{"formula": "ZrTaC2", "sg": "R-3m", "xc": "r²SCAN", "average Zr vibrational frequency ωav [1/cm]": 217, "average Ta vibrational frequency ωav [1/cm]": 141, "average C vibrational frequency ωav [1/cm]": 570}
{"formula": "HoPtSb", "sg": "F-43m", "case": "electrons", "xc": "HSE06", "thermoelectric power at room temperature and a carrier density of 1e+18 cm⁻³ [μV K⁻¹]": -297, "thermoelectric power at room temperature and a carrier density of 1e+19 cm⁻³ [μV K⁻¹]": -216, "thermoelectric power at room temperature and a carrier density of 1e+20 cm⁻³ [μV K⁻¹]": -177, "thermoelectric power at room temperature and a carrier density of 1e+21 cm⁻³ [μV K⁻¹]": -61}